Simulation summary

Within Stillinger-Weber (force field), Hg2Zn2Se3Te (C2, #5) is found to have a V/N of 26.7 Å^3/atom. Within HSE06, Ca2MgNAs (P4/mmm, #123) is found to have a V/N of 19.2 Å^3/atom. Within r2SCAN, Hf2ZrS2Te4 (C2/m, #12) (remark: doubtful: it includes the strain energy of another functional's geometry) is found to have a heat of formation of -1.28 eV per atom. NaGaSTe (Cc, #9) was studied in r2SCAN, where its transverse elastic wave velocity in the polycrystal equals 1.783 km/s and its θ_D from the mean sound velocity equals 196.5 K.